transition-state theory on HSE06-D3(BJ)//r2SCAN+rVV10 predicts that the reaction PH* → P* + H* (decomposition of an adsorbed fragment; the group's H moves to a surface Si atom that is two bonds from its site) bridging the two atoms of one dimer (Si and Si) on otherwise clean Si0.5Ge0.5(001)-2×1, strained to the lattice of Si (−2.0%) (2.36 nm² cell) (remark: r2SCAN+rVV10 missed its lab check on barriers; one random arrangement of the alloy; the path was followed in a higher electronic state) has a log10(k/s⁻¹) at 400 °C of 4.3, a log10(k/s⁻¹) at 600 °C of 6.3, a log10(k/s⁻¹) at 800 °C of 7.5 and a log10(k/s⁻¹) at 1000 °C of 8.4. transition-state theory on RPBE//r2SCAN+rVV10 predicts that the reaction H* + H* → H2(g) (recombinative desorption) at neighbouring atoms of two dimers in one row (Ge-H and Ge-H) on (001)-(2×1) surface of Ge, clean away from the reaction site (2.56 nm² cell) (remark: r2SCAN+rVV10 missed its lab check on barriers) has a log10(k/s⁻¹) at 300 °C of 2.6, a log10(k/s⁻¹) at 400 °C of 4.2 and a log10(k/s⁻¹) at 500 °C of 5.4. transition-state theory on r2SCAN+rVV10 predicts that the reaction H* + H* → H2(g) (recombinative desorption) at an adatom and the nearest rest atom (N-H and In-H) on H-covered InN(0001) surface with (2×2) periodicity and N adatoms (1.30 nm² cell) (remark: this method missed its lab check on barriers) has a log10(k/s⁻¹) at 400 °C of -6.5, a log10(k/s⁻¹) at 550 °C of -2.8 and a log10(k/s⁻¹) at 700 °C of -0.3. transition-state theory on HSE06-D3(BJ)//r2SCAN+rVV10 gives the reaction Al(CH3)2* → AlCH3* + CH3* (decomposition of an adsorbed fragment; the group's CH3 moves to a surface Si atom that is three or more bonds from its site, and its Al atom bonds to a surface Si atom that is two bonds from its site) at the two atoms of one dimer (Si-Al(CH3)2 and Si-CH3) on (001)-(2×1) surface of Si, clean away from the reaction site (2.36 nm² cell) (remark: r2SCAN+rVV10 missed its lab check on barriers; a state with two lone dangling bonds may have a lower, spin-polarized form; the surface rearranged as it relaxed) a log10 of the rate constant in s⁻¹ from the start of the path at 400 °C of 10.0, a log10 of the rate constant in s⁻¹ from the start of the path at 600 °C of 10.6, a log10 of the rate constant in s⁻¹ from the start of the path at 800 °C of 10.9 and a log10 of the rate constant in s⁻¹ from the start of the path at 1000 °C of 11.2. transition-state theory on HSE06-D3(BJ)//r2SCAN+rVV10 gives the reaction BCl3 → BCl2* + Cl* (dissociative adsorption) on clean α-quartz SiO₂(0001) with its dangling bonds closed by Si-O-Si linkages (1.44 nm² cell) (remark: r2SCAN+rVV10 missed its lab check on barriers; may be largely strain) a log10 of the rate constant (s⁻¹) for reaction from the adsorbed state at 300 °C of -19.2 and a log10 of the rate constant (s⁻¹) for reaction from the adsorbed state at 400 °C of -14.7. transition-state theory on rev-vdW-DF2//r2SCAN+rVV10 gives the reaction O-H* + SnI4 → O-SnI3* + HI (first ligand exchange) on hexagonal wurtzite ZnO(0001) surface hydroxylated with 5.6 bridge-bonded OH per nm² (1.08 nm² cell) (remark: r2SCAN+rVV10 missed its lab check on barriers; the polar slab has an unscreened field) a log10 k_int (k_int in s⁻¹, from an intermediate) at 100 °C of -14.4, a log10 k_int (k_int in s⁻¹, from an intermediate) at 200 °C of -8.7, a log10 k_int (k_int in s⁻¹, from an intermediate) at 300 °C of -5.0 and a log10 k_int (k_int in s⁻¹, from an intermediate) at 400 °C of -2.4. transition-state theory on HSE06-D3(BJ)//r2SCAN+rVV10 gives the reaction O-Si(SiCl3)Cl2* + H2O → O-Si(SiCl3)Cl(OH)* + HCl (co-reactant's ligand exchange; following O-H* + Si2Cl6 → O-Si(SiCl3)Cl2* + HCl; the grafted Si is bonded to one O of the surface; SiCl3 = trichlorosilyl) on amorphous InGaZnO4 with 6.9 OH per nm² (1.16 nm² cell) (remark: r2SCAN+rVV10 missed its lab check on barriers; one patch of a glass that a learned potential made) a log10 k_int (k_int in s⁻¹, from an intermediate) at 300 °C of 5.7 and a log10 k_int (k_int in s⁻¹, from an intermediate) at 400 °C of 6.8. transition-state theory on HSE06-D3(BJ)//r2SCAN+rVV10 gives the reaction (O)2Al(OiPr)* + H2O → (O)2Al(OH)* + iPrOH (co-reactant's ligand exchange; following O-H* + AlMe2(OiPr) → O-AlMe(OiPr)* + CH4 and then O-H* + O-AlMe(OiPr)* → (O)2Al(OiPr)* + CH4; the grafted Al is bonded to one Al, two O and one OH of the surface) on α-Al₂O₃(0001), hydroxylated, 15.3 bridging OH groups/nm² (1.37 nm² cell) (remark: r2SCAN+rVV10 missed its lab check on barriers; the products lie above the transition state) a log10 of the rate constant in s⁻¹ from the adsorbed state at 300 °C of 8.6 and a log10 of the rate constant in s⁻¹ from the adsorbed state at 400 °C of 9.3. transition-state theory on rev-vdW-DF2//r2SCAN+rVV10 predicts that the etch step (*N)2SiF2 + HF(g) + NH3(g) → (*N)SiF3 + *NH + NH3(g) (HF breaking the Si-N back bond, with NH3 as the proton's relay; once the site has reacted with 1 HF; the site also has a dative bond to *NH2) on β-Si₃N₄(0001) with a NH₂ coverage of 6.0 nm⁻² and a NH coverage of 6.0 nm⁻² (1.50 nm² cell) (remark: r2SCAN+rVV10 missed its lab check on barriers) has a log10 of the rate constant (s⁻¹) from the adsorbed state at 25 °C of -14.2, a log10 of the rate constant (s⁻¹) from the adsorbed state at 250 °C of -2.9 and a log10 of the rate constant (s⁻¹) from the adsorbed state at 600 °C of 3.2. transition-state theory on rev-vdW-DF2//r2SCAN+rVV10 gives the reaction O-HfCl3* + H2O → O-HfCl2(OH)* + HCl (co-reactant's ligand exchange; following O-H* + HfCl4 → O-HfCl3* + HCl; the grafted Hf is bonded to one O and one OH of the surface) on amorphous HfO₂ surface with an OH density of 6.7 nm⁻² (1.19 nm² cell) (remark: r2SCAN+rVV10 missed its lab check on barriers; one patch of a glass that a learned potential made; the barrier may be largely the molecule's release from another site; the products lie above the transition state) a log10 of the rate constant in s⁻¹ from the adsorbed state at 300 °C of 5.5 and a log10 of the rate constant in s⁻¹ from the adsorbed state at 400 °C of 6.5. transition-state theory on rev-vdW-DF2//r2SCAN+rVV10 predicts that the etch step *WCl4 + *Cl → WCl5(g) (the W is an adatom, and takes Cl from the terrace) on W(110) with 5.3×10¹⁴ cm⁻² Cl adsorbed on the terrace (1.13 nm² cell) (remark: not checked against measurements; a higher saddle may lie on the way; the products lie above the transition state) has a log10(k/s⁻¹) for barrier crossing at 25 °C of 2.6, a log10(k/s⁻¹) for barrier crossing at 250 °C of 6.9 and a log10(k/s⁻¹) for barrier crossing at 600 °C of 9.1. transition-state theory on rev-vdW-DF2//r2SCAN+rVV10 predicts that the reaction P (adatom) + Si (top layer) → P (top layer) + Si (adatom) (an adatom's exchange into the top layer) on clean strained Si(001)-(2×1), ε∥ = −1.5% (2.29 nm² cell) (remark: not checked against measurements) has a log10(k/s⁻¹) at 400 °C of 6.5, a log10(k/s⁻¹) at 600 °C of 8.0, a log10(k/s⁻¹) at 800 °C of 9.0 and a log10(k/s⁻¹) at 1000 °C of 9.6. transition-state theory on HSE06-D3(BJ)//r2SCAN+rVV10 predicts that the reaction SiH3* + H* → SiH2* + H2(g) (elimination from an adsorbed fragment; the group's H leaves with the other site's H) at two neighbouring atoms of a step's edge (Si-SiH3 and Si-H) on otherwise H-terminated 4H-SiC(0001̄) with bilayer steps (2.62 nm² cell) (remark: not checked against measurements) has a log10(k/s⁻¹) at 1100 °C of 2.9, a log10(k/s⁻¹) at 1350 °C of 4.7 and a log10(k/s⁻¹) at 1600 °C of 6.0. transition-state theory on r2SCAN+rVV10 gives the reaction O-H* + ZrCp(NMe2)3 → O-Zr(C5H5)(NMe2)2* + HNMe2 (first ligand exchange) on hydroxyl-terminated hexagonal La₂O₃(0001) with a surface OH density of 10.0 nm⁻² (1.20 nm² cell) (remark: this method missed its lab check on barriers) a log10 of the rate constant in s⁻¹ from the adsorbed state at 100 °C of 9.9, a log10 of the rate constant in s⁻¹ from the adsorbed state at 200 °C of 10.4, a log10 of the rate constant in s⁻¹ from the adsorbed state at 300 °C of 10.7 and a log10 of the rate constant in s⁻¹ from the adsorbed state at 400 °C of 10.9. transition-state theory on HSE06-D3(BJ)//r2SCAN+rVV10 predicts that the reaction H* + H* → H2(g) (recombinative desorption) at two bonded surface atoms (Al-H and N-H) on otherwise clean AlN(10-10) (1.23 nm² cell) (remark: r2SCAN+rVV10 missed its lab check on barriers) has a log10(k/s⁻¹) at 1100 °C of 6.5, a log10(k/s⁻¹) at 1350 °C of 7.5 and a log10(k/s⁻¹) at 1600 °C of 8.3. transition-state theory on rev-vdW-DF2//r2SCAN+rVV10 predicts that the reaction NMe2* → NMe* + CH3* (ligand's decomposition on a metal; following HNMe2 → NMe2* + H) on uncovered Mo(110) surface (1.12 nm² cell) has a log10(k/s⁻¹) at 100 °C of -3.5, a log10(k/s⁻¹) at 200 °C of 0.1, a log10(k/s⁻¹) at 300 °C of 2.4 and a log10(k/s⁻¹) at 400 °C of 4.0.